DFT results

According to DFT-PBE, Sc₅AlN₆ (C2/m) has a shortest distance from Sc to its first shell of neighbours of 2.205 Å and a longest distance from Sc to its first shell of neighbours of 2.314 Å.

According to DFT-PBEsol, Sc3InN4 (C2/m) has a shortest distance from Sc to its first shell of neighbours of 2.198 Å and a longest distance from Sc to its first shell of neighbours of 2.284 Å.

At the DFT-PBE level, ordered Sc₀.₅Ga₀.₅N (C2/m) shows a shortest distance from Sc to its first shell of neighbours of 2.170 Å and a longest distance from Sc to its first shell of neighbours of 2.306 Å.

At the DFT-PBE level, LaYSc₂O₆ (Pm) shows a shortest distance from Sc to its first shell of neighbours of 1.949 Å and a longest distance from Sc to its first shell of neighbours of 2.409 Å.

According to DFT-PBE, ordered YSc₁.₅In₀.₅N₃ (Cm) has a shortest distance from Sc to its first shell of neighbours of 2.253 Å and a longest distance from Sc to its first shell of neighbours of 2.379 Å.

According to DFT (LDA), Y₂Sc₄InN₇ (Cm) has a shortest distance from Sc to its first shell of neighbours of 2.202 Å and a longest distance from Sc to its first shell of neighbours of 2.356 Å.

At the DFT-PBEsol level, Sc₄Ir₇Co (C2/m) shows a shortest distance from Sc to its first shell of neighbours of 2.919 Å and a longest distance from Sc to its first shell of neighbours of 3.172 Å.

According to DFT-PBEsol, ordered Sc₀.₈₇₅Al₀.₁₂₅N (C2/m) has a shortest distance from Sc to its first shell of neighbours of 2.198 Å and a longest distance from Sc to its first shell of neighbours of 2.284 Å.

According to DFT (LDA), YSc₂N₃ (C2/m) has a shortest distance from Sc to its first shell of neighbours of 2.234 Å and a longest distance from Sc to its first shell of neighbours of 2.288 Å.

According to DFT-PBEsol, ScRh₆C₂Se₂ (Pm) has a shortest distance from Sc to its first shell of neighbours of 2.448 Å and a longest distance from Sc to its first shell of neighbours of 2.535 Å.

According to DFT-PBEsol, ordered Y₃Sc₀.₅Al₀.₅N₄ (P2/m) has a shortest distance from Sc to its first shell of neighbours of 2.280 Å and a longest distance from Sc to its first shell of neighbours of 2.314 Å.

At the PBE+D3(BJ) level, ScNbS₄ (P2/m) shows a shortest distance from Sc to its first shell of neighbours of 2.525 Å and a longest distance from Sc to its first shell of neighbours of 2.559 Å.